DFT results

Q: What does optB86b-vdW on r2SCAN geometries give for vacancy-assisted Fe migration in HfC [No. 225] (C-substitutional, in a pair with V_C, rich limits at Δμ<sub>i</sub> = 0 or zero vacancy formation energy, whichever is reached first, without other compounds) (remark: the same calculation in r2SCAN missed its lab check; diffusion in real samples may be far faster)?
A: The Hf-rich activation energy for diffusion via equilibrium vacancies is 2.18 eV and the C-rich activation energy for diffusion via equilibrium vacancies is 3.60 eV.

Task: estimate the RPBE on r2SCAN geometries result for vacancy-assisted In migration in VN [No. 187] (In on an N site next to an N vacancy, the lowest-energy complex having In shifted to V's site, μ limits set by elemental references or spontaneous vacancies, other phases excluded) (remark: the same calculation in r2SCAN missed its lab check; a structure wasn't relaxed in its final electronic state; an upper bound; diffusion in real samples may be far faster).
Answer: V-rich activation energy for diffusion via equilibrium vacancies 3.27 eV and N-rich activation energy for diffusion via equilibrium vacancies 5.21 eV

Task: estimate the DFT (r2SCAN) result for vacancy-assisted La migration in Ta<sub>2</sub>AlC [No. 194] (on the Al sublattice, in a pair with one Al vacancy) (remark: this method missed its lab check; an upper bound; diffusion in real samples may be far faster).
Answer: activation energy of diffusion with equilibrium vacancies, referenced to bulk Al 3.13 eV

Q: What does RPBE on r2SCAN geometries give for Be migration by the vacancy mechanism in RuSi [Pm-3m] (on Si's site, paired with a vacancy of Si, rich limits set by the pure elements or spontaneous vacancies, ignoring other compounds) (remark: the same calculation in r2SCAN missed its lab check; may not be converged with the cell's size; diffusion in real samples may be far faster)?
A: The Ru-rich activation energy for diffusion via equilibrium vacancies is 2.09 eV and the Si-rich activation energy for diffusion via equilibrium vacancies is 2.56 eV.

Q: What does DFT (r2SCAN) give for vacancy-assisted Co migration in Au [No. 225] (on the Au sublattice, in a pair with one Au vacancy) (remark: this method missed its lab check on differences between solutes)?
A: The diffusion activation energy at the equilibrium vacancy concentration is 1.02 eV and the E<sub>a</sub> for diffusion at constant c<sub>v</sub> is 0.59 eV.

Task: estimate the optB86b-vdW on r2SCAN geometries result for vacancy-assisted Sc migration in Ti<sub>2</sub>CN [No. 141] (ordered compound, not a random alloy, X_Ti–V_Ti pair (X = migrating atom)) (remark: the same calculation in r2SCAN missed its lab check; diffusion in real samples may be far faster).
Answer: activation energy of diffusion with equilibrium vacancies, referenced to bulk Ti 10.30 eV

Q: What does DFT (r2SCAN) give for vacancy-assisted Y migration in RhSi [No. 62] (substitutional on the Rh site, paired with a Rh vacancy, b < a < c setting, chemical potentials limited by the elemental phases or spontaneous vacancy formation, competing compounds neglected) (remark: this method missed its lab check; may not be converged with the cell's size; an upper bound; diffusion in real samples may be far faster)?
A: The Rh-rich activation energy for diffusion via equilibrium vacancies is 3.73 eV and the Si-rich activation energy for diffusion via equilibrium vacancies is 2.04 eV.

Q: What does optB86b-vdW on r2SCAN geometries give for Zr migration by the vacancy mechanism in Mo3Si [Pm-3n] (on Mo's site, paired with a vacancy of Mo, rich limits set by the pure elements or spontaneous vacancies, ignoring other compounds) (remark: the same calculation in r2SCAN missed its lab check; diffusion in real samples may be far faster)?
A: The Mo-rich activation energy for diffusion via equilibrium vacancies is 5.04 eV and the Si-rich activation energy for diffusion via equilibrium vacancies is 4.63 eV.

Q: What does optB86b-vdW on r2SCAN geometries give for Be migration by the vacancy mechanism in CoSi2 [Fm-3m] (on Si's site, paired with a vacancy of Si, rich limits set by the pure elements or spontaneous vacancies, ignoring other compounds) (remark: the same calculation in r2SCAN missed its lab check; an upper bound; diffusion in real samples may be far faster)?
A: The Co-rich activation energy for diffusion via equilibrium vacancies is 2.99 eV and the Si-rich activation energy for diffusion via equilibrium vacancies is 3.66 eV.

Task: estimate the PBEsol on r2SCAN geometries result for Mn migration by the vacancy mechanism in ScAl [Pm-3m] (on Al's site, paired with a vacancy of Al, rich limits set by the pure elements or spontaneous vacancies, ignoring other compounds) (remark: the same calculation in r2SCAN missed its lab check; the whole cell distorts, so it may depend on the cell's size; an upper bound; diffusion in real samples may be far faster).
Answer: Sc-rich activation energy for diffusion via equilibrium vacancies 3.34 eV and Al-rich activation energy for diffusion via equilibrium vacancies 4.28 eV

Q: What does RPBE on r2SCAN geometries give for vacancy-assisted K migration in IrSi [No. 62] (substitutional on the Si site, paired with a Si vacancy, b < a < c setting, chemical potentials limited by the elemental phases or spontaneous vacancy formation, competing compounds neglected) (remark: the same calculation in r2SCAN missed its lab check; the whole cell distorts, so it may depend on the cell's size; may not be converged with the cell's size; an upper bound; diffusion in real samples may be far faster)?
A: The Ir-rich activation energy for diffusion via equilibrium vacancies is 2.06 eV and the Si-rich activation energy for diffusion via equilibrium vacancies is 3.39 eV.

Q: What does PBEsol on r2SCAN geometries give for vacancy-assisted Ta migration in Ni<sub>2</sub>Al<sub>3</sub> [No. 164] (Al-substitutional, in a pair with V_Al, rich limits at Δμ<sub>i</sub> = 0 or zero vacancy formation energy, whichever is reached first, without other compounds) (remark: the same calculation in r2SCAN missed its lab check; diffusion in real samples may be far faster)?
A: The Ni-rich activation energy for diffusion via equilibrium vacancies is 2.66 eV and the Al-rich activation energy for diffusion via equilibrium vacancies is 3.69 eV.